Simulation summary

[r2SCAN meta-GGA] Ca3In2Ge3 (Cmcm): CIELAB lightness L* = 80, color coordinate a* = -3, b* (CIELAB color) = -1, chroma C* = 3
[r2SCAN+U] CeNi₂F₈ (C2/m, no. 12): E_hull = 221 meV atom⁻¹, crystallographic density Dx = 5.88 g/cc
[r2SCAN meta-GGA] PbCrSeO₆ (C2, no. 5): me* at 14° from the ab-plane normal = 3.8 m_e, me* at 14° from a = 12 m_e, b-axis electron effective mass = 20 m_e
[r2SCAN meta-GGA] Zr3Co2Sn3 (Cmcm): 5p orbital population per Sn atom (occupied states) = 3.0, Sn 5p-band center vs. EF (occupied states) = -3.23 eV
[r2SCAN+U] TiTaVO₆ (P4₂nm, no. 102): 3d orbital population per Ti atom (occupied states) = 1.8, occupied Ti 3d band center relative to the valence band maximum = -4.89 eV, 5d orbital population per Ta atom (occupied states) = 2.3, occupied Ta 5d band center relative to the valence band maximum = -5.47 eV, 3d orbital population per V atom (occupied states) = 3.0, occupied V 3d band center relative to the valence band maximum = -2.25 eV
[r2SCAN+rVV10] Tl₃Y₂AcSe₆ (C2/m, no. 12): mean Bader effective charge QB of Tl = 0.57 e, mean Bader effective charge QB of Y = 1.96 e, mean Bader effective charge QB of Ac = 1.98 e, mean Bader effective charge QB of Se = -1.27 e
[r2SCAN meta-GGA] Li₆AgBr₈ (Fm-3m, no. 225): Ag magnetic moment = 0.29 μ_B
[r2SCAN meta-GGA] neodymium lithium tetraphosphate (C2/c, no. 15): valence-band separation Ev1 − Ev2 = 0.00 eV